First-principles data

Calculations on CsTlHfBr6 in P-31c with r2SCAN+rVV10 yield a field gradient Vzz (Hf) of -0.36 ×10²¹ V/m², a field gradient's asymmetry (Hf) of 0.00, a quadrupole coupling size (Hf) of 29.7 MHz, a highest NQR line (Hf) of 6.36 MHz, a field gradient Vzz (Br) of 14.4 ×10²¹ V/m² and a field gradient's asymmetry (Br) of 0.31.
Calculations on Sr2PdAmO6 in P21/c with DFT (r2SCAN) yield a field gradient Vzz (Sr) of -4.42 ×10²¹ V/m², a field gradient's asymmetry (Sr) of 0.49, a quadrupole coupling size (Sr) of 32.6 MHz and a highest NQR line (Sr) of 5.32 MHz.
Calculations on HgTlBr₃ in P2₁/m with r2SCAN+rVV10 yield a field gradient Vzz (Tl) of 5.56 ×10²¹ V/m² and a field gradient's asymmetry (Tl) of 0.42.
Calculations on MnSc₂Ge₂ in P4/mbm with DFT (r2SCAN) yield a field gradient Vzz (Sc) of 0.73 ×10²¹ V/m², a field gradient's asymmetry (Sc) of 0.62, a quadrupole coupling size (Sc) of 3.89 MHz, a highest NQR line (Sc) of 0.800 MHz, a field gradient Vzz (Mn) of 3.53 ×10²¹ V/m² and a field gradient's asymmetry (Mn) of 0.00.
With DFT (r2SCAN), we obtain for Ca2IrPt3Ge4 in P-4m2 a field gradient Vzz (Ca) of 1.03 ×10²¹ V/m², a field gradient's asymmetry (Ca) of 0.25, a quadrupole coupling size (Ca) of 1.02 MHz and a highest NQR line (Ca) of 0.216 MHz.
Calculations on Pt5HgP in P4/mmm with DFT (r2SCAN) yield a field gradient Vzz (P) of 0.95 ×10²¹ V/m² and a field gradient's asymmetry (P) of 0.00.
With DFT (r2SCAN), we obtain for Ru4AlSi3 in I4/mmm a field gradient Vzz (Ru) of -1.10 ×10²¹ V/m², a field gradient's asymmetry (Ru) of 0.51, a quadrupole coupling size (Ru) of 12.3 MHz, a highest NQR line (Ru) of 3.51 MHz, a field gradient Vzz (Al) of -0.13 ×10²¹ V/m² and a field gradient's asymmetry (Al) of 0.00.
Calculations on RuErGe in Pnma with DFT (r2SCAN) yield a field gradient Vzz (Ru) of 5.87 ×10²¹ V/m², a field gradient's asymmetry (Ru) of 0.22, a quadrupole coupling size (Ru) of 65.3 MHz, a highest NQR line (Ru) of 19.4 MHz, a field gradient Vzz (Ge) of 5.86 ×10²¹ V/m² and a field gradient's asymmetry (Ge) of 0.11.
With DFT (r2SCAN), we obtain for TiSr₂S₈O₂₈ in P2₁/c a field gradient Vzz (Sr) of 3.72 ×10²¹ V/m², a field gradient's asymmetry (Sr) of 0.85, a quadrupole coupling size (Sr) of 27.4 MHz, a highest NQR line (Sr) of 4.29 MHz, a field gradient Vzz (Ti) of 3.26 ×10²¹ V/m² and a field gradient's asymmetry (Ti) of 0.16.
Calculations on Ti4CrSi3 in I4/mcm with DFT (r2SCAN) yield a field gradient Vzz (Ti) of -0.44 ×10²¹ V/m², a field gradient's asymmetry (Ti) of 0.26, a quadrupole coupling size (Ti) of 2.63 MHz, a highest NQR line (Ti) of 0.561 MHz, a field gradient Vzz (Cr) of -2.25 ×10²¹ V/m² and a field gradient's asymmetry (Cr) of 0.18.
Calculations on Zn₃Cr₂Ti₄C₃ in C2/c with DFT (r2SCAN) yield a field gradient Vzz (Cr) of 0.86 ×10²¹ V/m², a field gradient's asymmetry (Cr) of 0.69, a quadrupole coupling size (Cr) of 3.10 MHz and a highest NQR line (Cr) of 1.67 MHz.
Calculations on Rh₃Co₂La₈ in C2/m with DFT (r2SCAN) yield a field gradient Vzz (Co) of -4.42 ×10²¹ V/m², a field gradient's asymmetry (Co) of 0.97, a quadrupole coupling size (Co) of 44.9 MHz and a highest NQR line (Co) of 8.64 MHz.
With DFT (r2SCAN), we obtain for La3ScGe2 in Immm a field gradient Vzz (Sc) of 3.09 ×10²¹ V/m², a field gradient's asymmetry (Sc) of 0.86, a quadrupole coupling size (Sc) of 16.5 MHz, a highest NQR line (Sc) of 3.24 MHz, a field gradient Vzz (Ge) of 4.12 ×10²¹ V/m² and a field gradient's asymmetry (Ge) of 0.18.
With DFT (r2SCAN), we obtain for ZnLi₂Na₂TeO₆ in C2 a field gradient Vzz (Zn) of -3.55 ×10²¹ V/m², a field gradient's asymmetry (Zn) of 0.86, a quadrupole coupling size (Zn) of 10.5 MHz, a highest NQR line (Zn) of 2.83 MHz, a field gradient Vzz (Te) of -1.15 ×10²¹ V/m² and a field gradient's asymmetry (Te) of 0.67.
Calculations on LaRhZn in Pnma with DFT (r2SCAN) yield a field gradient Vzz (Zn) of -1.19 ×10²¹ V/m², a field gradient's asymmetry (Zn) of 0.56, a quadrupole coupling size (Zn) of 3.52 MHz and a highest NQR line (Zn) of 1.00 MHz.
With DFT (r2SCAN), we obtain for K₂NF₇ in P-1 a field gradient Vzz (N) of -13.5 ×10²¹ V/m², a field gradient's asymmetry (N) of 0.01, a quadrupole coupling size (N) of 6.65 MHz and a highest NQR line (N) of 5.00 MHz.